BaYbHf2O6 [Pmc21] was studied in DFT-PBE, where its magnetic moment per atom equals 0.00 μ_B/atom.

Ni2CuSi [Fm-3m] was studied in DFT (r2SCAN), where its magnetic moment per atom equals 0.00 μ_B/atom.

CuMnTe2 [I-42d] was studied in r²SCAN+rVV10, where its magnetic moment per atom equals 1.00 μ_B/atom.

Bi2Ni3Mn2O12 [R3] was studied in DFT (r2SCAN), where its magnetic moment per atom equals 0.42 μ_B/atom.

InAlP2 [Pmn21] was studied in r²SCANh, where its magnetic moment per atom equals 0.00 μ_B/atom.

elpasolite Cs2KVF6 was studied in DFT-PBE, where its magnetic moment per atom equals 0.20 μ_B/atom.

Na4MnPtS4 [Ibam] was studied in DFT (r2SCAN), where its magnetic moment per atom equals 0.00 μ_B/atom.

MgMnRh2 [Fm-3m] was studied in DFT (r2SCAN), where its magnetic moment per atom equals 0.00 μ_B/atom.

LuYAl2O6 [Pmn21] was studied in DFT (r2SCAN), where its magnetic moment per atom equals 0.00 μ_B/atom.

Within DFT-PBE, TbPd4In3 [P4/mmm] (remark: 4f moments left out) is found to have a magnetic moment per atom of 0.00 μ_B/atom.

Within r²SCAN+rVV10, CuBS2 [P-4m2] is found to have a magnetic moment per atom of 0.00 μ_B/atom.

LiReN2 [R3m] was studied in DFT (r2SCAN), where its magnetic moment per atom equals 0.00 μ_B/atom.

Within DFT (r2SCAN), Nb3W2Ge3 [C2/m] is found to have a magnetic moment per atom of 0.00 μ_B/atom.

LaGdI6 [R3] was studied in r²SCAN+rVV10, where its magnetic moment per atom equals 0.88 μ_B/atom.

Ni2ZrS4 [C2/m] was studied in r²SCAN+rVV10, where its magnetic moment per atom equals 0.00 μ_B/atom.

Rb2MnCl5 [Cmcm] was studied in r²SCAN+U (remark: the magnetic order is undecided), where its magnetic moment per atom equals 0.50 μ_B/atom.